Calculated properties

Compound  Space group  Case  Functional  Remark  Result
wurtzite CdSe  P63mc, No. 186  La at the Cd position (La_Cd), with the pure elements as reservoirs  HSE06  a hybrid suits this metal reservoir poorly; not checked against measurements  ΔHf (EF = E_VBM + Eg/2) -2.96 eV; thermodynamically stable charge state at EF = E_VBM + Eg/2 1 e; formation energy at the VBM for charge state +1 -3.75 eV
gas-phase DI process e⁻ + (CF3)2CHOH → CF3CHCF3⁺ + OH + 2e⁻ accompanied by isomerization of the fragment ion  -  parent molecule: hexafluoroisopropanol  ωB97M-V//ωB97X-D3(BJ)  -  thermochemical onset at 0 K 13.33 eV
(10-14) NiCl2 surface  -  ligand transfer Cl* + Al(CH3)3 → CH3* + AlCl(CH3)2, which hands CH3 to a top Ni atom (originally bonded to 5 Cl), 1.44 nm² cell  HSE06-D3(BJ)//r2SCAN+rVV10  not checked against measurements; its electronic state is in doubt; the product has a lower form  energy of reaction between the separated reactants and the separated products 1.24 eV
Ga2O3 in the amorphous state  -  O atom (neighbours Ga at 1.83 Å (which has 4 O), Ga at 1.93 Å (5 O), Ga at 1.96 Å (4 O); 1.99 Å from the defect) at an O vacancy (charge +1; the missing O was bonded to 3 Ga; nearest metals Ga at 1.6 Å, Ga at 1.9 Å, Ga at 2.3 Å, Ga at 3.0 Å and Ga at 3.7 Å)  LAK on r2SCAN geometries  a learned potential made the glass; this form is never the stable one in HSE06  s-channel spin population in the atom's projector augmented-wave sphere 0.008 electrons; p-projected spin density integrated over the atomic PAW sphere 0.054 electrons
amorphous In-Ga mixed oxide with a molar In-to-Ga ratio of 1:1  -  In atom (bonded to 6 O; 3.78 Å from the defect) at an O vacancy (charge +2; the missing O was bonded to 2 In and 1 Ga; nearest metals In at 2.1 Å, Ga at 2.5 Å, In at 2.6 Å, In at 3.2 Å and In at 3.3 Å)  r2SCAN  not checked against measurements; a learned potential made the glass; includes a lasting rearrangement of the glass; without the cell's charged background, about 0.2 eV higher per unit of positive charge; with the core hole its sign may differ  initial-state ΔBE(In 1s) vs. the In mean in the defect-free film -0.48 eV; In 1s binding energy shift in the initial-state approximation, relative to the same atom without the defect -0.29 eV
methylated amorphous SiO2 (a model of SiOCH), with 2.8 Si-CH3 and 1.4 OH per nm², carrying the product of Ru(chd)(CO)3 → Ru(chd)(CO)2* + CO  -  reaction Ru(chd)(CO)2* + H2 → Ru(chd)(CO)(H2)* + CO, 1.45 nm² cell  r2SCAN+rVV10  not checked against measurements; one patch of a glass that a learned potential made; the slab may have a lower form  ΔE_rxn (separated reactants → adsorbed products) 1.26 eV; E(separated products) − E(separated reactants) 1.46 eV; desorption energy of the gaseous by-product 0.20 eV
hydrogenated amorphous silicon carbonitride (SiCN:H) with 39% H (modelled as Si36N22C28H54)  -  reaction Si-N + HCl → Si-Cl + H-N of one molecule with one Si-N bond, at one 1.79 Å bond picked for a low product and as typical, with the attacked Si bonded to 4 N, and the leaving N to 3 Si at angles of 112° and 127° to the bond, at the transition state  r2SCAN+rVV10  the glass is a bond-switching model; the highest of 3 saddles; a higher saddle may lie on the way  net atomic charge on the attacked Si (Bader) 3.08 e; q_Bader(leaving N) -2.31 e; Bader charge of the chlorine from the molecule -0.65 e; QTAIM charge of the transferred H atom 0.46 e
MoN  Pnma  H migration by the interstitial mechanism, at the highest saddle for diffusion within the (100) plane, H next to 1 N, host N displaced off the lattice sites  r2SCAN  -  vibrational quantum of H for the lower of two modes orthogonal to the reaction coordinate (rigid host) 199 meV; energy ħω of the higher of the two H modes transverse to the diffusion path (frozen lattice) 379 meV
zero-bias MIM junction of FE HfO2(001) (Pca2_1) with Hf(0001) on both sides  -  8 cation planes thick, hcp Hf strained to fit the film, abrupt single-domain model, polarization counted from cubic fluorite, planes counted from the interface that the polarization points away from  r2SCAN+rVV10  not checked against measurements; the electrode is strained by up to 5.6%  N(EF) in cation plane 1 0.094 per eV per cation; N(EF) in cation plane 2 0.0034 per eV per cation; N(EF) in cation plane 3 0.00038 per eV per cation; N(EF) in cation plane 4 4.2e-05 per eV per cation; N(EF) in cation plane 5 0.00012 per eV per cation; N(EF) in cation plane 6 0.0017 per eV per cation
H2S adsorbed on chlorinated α-Al2O3(0001), with 5.1 terminal Cl and 5.1 bridging OH per nm²  -  coverage 0.73 per nm², intact  r2SCAN+rVV10  -  distortion energy of the surface on adsorption 0.30 eV; E(adsorbate in adsorbed geometry) − E(relaxed free adsorbate) 0.00 eV; interaction energy between the deformed adsorbate and the deformed surface -0.70 eV; change in nonlocal dispersion energy on adsorption -0.20 eV; zero-point energy change upon adsorption (ΔZPE) 0.09 eV; largest harmonic wavenumber of the adsorbed species 2703 1/cm
CCC* dissociation into C2* and C* on the Al-terminated Al3Ta(110) surface  -  -  optB88-vdW//rev-vdW-DF2  not checked against measurements  reaction energy with each species adsorbed separately 2.13 eV
wurtzite GaN co-doped with Ca (16.7% of cation sites) and Sn (16.7% of cation sites)  -  stress-free, one quasi-random Ga32Ca8Sn8N48 cell  LDA  not checked against measurements; the gap is narrow, which makes responses unsure  clamped static relative permittivity perpendicular to the c axis 11.49; static dielectric constant parallel to c at constant strain, ε∥^S 13.08
(2×1) Si(001) with H termination everywhere else  -  band of the rock of SiH3 bonded to Ge (2 modes per cell) at the reacting site after the step SiH4(g) → SiH3* + H* (at the two atoms of one dimer (bare Si and bare Ge)), 2.4 nm² cell  r2SCAN+rVV10  not checked against measurements; this method's intensities are noisy on Si and Ge, and weak ones by twofold or more; the product may have lower forms  IIR per cell (E ⊥ surface) 0.9 km/mol
an isolated pair of neutral C and La atoms  -  lowest electronic state found, the interaction energy over the bare nuclei's repulsion  scalar-relativistic r2SCAN  not checked against measurements  screening function at an interatomic distance of 0.45 Å 0.0851; screening function at an interatomic distance of 0.5 Å 0.0698; screening function at an interatomic distance of 0.6 Å 0.0476; screening function at an interatomic distance of 0.7 Å 0.0335
solid In2(C4H10N2O2)(Me)4 (C4H10N2O2 has SMILES CN([O-])CCN(C)[O-])  -  molecular crystal, space group Pbcn, 4 formula units per primitive cell, hypothetical packing copied from the Ga analogue  r2SCAN-D4//rev-vdW-DF2  the same calculation in rev-vdW-DF2 missed its lab check on differences between like compounds; the real compound may be bridged, and far less volatile  electronic sublimation energy (no vibrational corrections) 102.9 kJ/mol; subl. enthalpy (298 K, ΔE_static − 2RT approximation) 97.9 kJ/mol; D4 dispersion contribution to the static sublimation energy 58.7 kJ/mol
gaseous SiH2FCl⁺  -  doublet, cation of: chlorofluorosilane  ωB97X-D3(BJ)  -  Hirshfeld charge q(Si) 0.67 e; lowest Hirshfeld partial charge on any H atom 0.04 e; maximum Hirshfeld partial charge among the H atoms 0.12 e; Hirshfeld charge q(F) -0.11 e; Hirshfeld charge q(Cl) 0.27 e; Hirshfeld spin population ρ_spin(Si) 0.16